DFT results

Formula; System; Theory; Remark; Result
tantalum diffusion along the (20-21)[1-210] symmetric tilt grain boundary in hexagonal close-packed ruthenium; -; DFT (r2SCAN); this method missed its lab check; energy of the segregated solute minus that at its most stable site in bulk Ru -0.53 eV
amorphous GeSe; reaction Ge-Se + HF → Ge-F + H-Se of one molecule with one Ge-Se bond, at one 2.37 Å bond picked as typical, with the attacked Ge bonded to 2 Se and 2 Ge, and the leaving Se to 2 Ge at an angle of 107° to the bond; r2SCAN+rVV10; "this method missed its lab check on reaction energies; a learned potential made the glass"; "ΔGr (T = 25 °C, pi = 1 bar for every gas) 0.85 eV; ΔGr (T = 400 °C, pi = 1 bar for every gas) 1.38 eV; ΔGr (T = 900 °C, pi = 1 bar for every gas) 2.07 eV"
peracetic acid (PAA) oxidation of the Si–Si bond of the Si model cluster SiF3–Si(OH)3 in aqueous solution; stepwise oxidative pathway, 1 M etchant, 3 added explicit waters; PBE0-D3(BJ)/SMD//B3LYP-D4; "this method missed its lab check; the change with temperature is unreliable"; lg(k/s⁻¹) per bond from Eyring theory at 80 °C and c(etchant) = 1 mol/L 7.8
BN (boron nitride); B knock-on, hexagonal BN structure, bonded to 3 N, 192-atom cell at 0 K, at r2SCAN+rVV10's lattice, kicked about 3° off [10-10], 59° from pointing at a bonded neighbour, on a line that passes 0.1 Å from the N atom 2.9 Å ahead, one trajectory after a recoil of 67.5 eV; HSE06 on r2SCAN geometries; not checked against measurements; excess energy of the relaxed damaged cell over the undamaged cell 9.43 eV
amorphous In-Ga-Zn oxide (In:Ga:Zn = 3:1:2); "O atom (bonded to 3 In and 1 Zn; 3.83 Å from the defect) at an O vacancy with one H 2.8 Å away (charge -1; as H on metal; the missing O was bonded to 1 In, 1 Ga and 2 Zn; the metals nearest to the vacant site are Ga at 1.5 Å, In at 1.8 Å, Zn at 2.7 Å, Zn at 2.9 Å and Zn at 3.0 Å)"; LAK on r2SCAN geometries; "such values missed their lab check; a learned potential made the glass; it may ionize in a larger cell; metals trap two of the electrons, and in HSE06 such forms are almost never as stable as charge +1"; ¹⁷O quadrupole coupling constant (C_Q) 3.49 MHz
hydroxylated m-HfO2(-111) (2.3 terminal OH and 2.3 μ-OH per nm²); "band of the Hf-O stretch of O bonded to Hf and Ta (mixed with the antisymmetric Hf-O stretch of O bonded to three Hf and Ta; one mode per cell) at the reacting site after the step O-H* + TaCl5 → O-TaCl4* + HCl, cell area 1.3 nm²"; rev-vdW-DF2; "such values missed their lab check in r2SCAN+rVV10; the product may have lower forms"; band position (harmonic approximation) 531 cm⁻¹
transition state of the gas-phase protolysis Ti(CH3)2Cp2 + HI → Ti(CH3)2CpI + CpH; singlet pathway, elementary step 1 of 2; ωB97X-D3(BJ); -; "interatomic distance R(Ti-C) for the bond cleaved during the reaction 2.48 Å; Ti-C Mayer bond order (bond broken by the reaction) 1.36; interatomic distance R(H-I) for the bond cleaved during the reaction 2.13 Å; H-I Mayer bond order (bond broken by the reaction) 0.45; Ti–I distance (bond formed in the reaction) 4.22 Å; Ti-I Mayer bond order (bond formed by the reaction) 0.09"
amorphous SiO2 (OH/Si = 1/6, modeled as Si36O75H6); reaction Si-O + CH3OH → Si-OCH3 + H-O of one molecule with one Si-O bond, after reaction at a typical 1.61 Å bond between the Si under attack (4 O neighbors) and the leaving O (2 Si neighbors, bond angle 156°); r2SCAN+rVV10; the glass is a bond-switching model; "net Bader charge of the silicon atom under attack 3.26 e; q_Bader(leaving O) -1.48 e; QTAIM charge of the molecule's O atom -1.41 e; net atomic charge of the transferred H from Bader analysis 0.67 e"